[r2SCAN] InGaZnO4 in a low-density amorphous state at 5.24 g/cm³, H atom (neighbours Zn at 1.68 Å (which has 3 O), Ga at 1.69 Å (4 O); nearest O at 2.33 and 2.41 Å) at an O vacancy with one H 2.5 Å away (charge 0; as H on metal; the missing O was bonded to 1 In, 1 Ga and 1 Zn; the metals nearest to the vacant site are In at 2.0 Å, Zn at 2.2 Å, In at 2.6 Å, Ga at 3.1 Å and Zn at 3.1 Å) (remark: not checked against measurements; a learned potential made the glass; this form is never the stable one in HSE06): A_iso(¹H) = 39.8 MHz, weakest principal hyperfine coupling to the hydrogen-1 nucleus = 37.8 MHz, intermediate-magnitude principal value of the ¹H hyperfine tensor = 38.3 MHz, largest-magnitude eigenvalue of the ¹H hyperfine matrix = 43.3 MHz